Simulation summary

## PrSiB₃ (I4₁/amd)
GGA-PBE results
D_calc: 5.05 g/cm^3
E_compound − E_competing phases: 43 meV per atom
total density of states (TDOS) at EF: 0.27 per eV per atom

## Na₃FeO₂ (Fmmm)
r²SCAN results
net spin moment: 0.00 μB per atom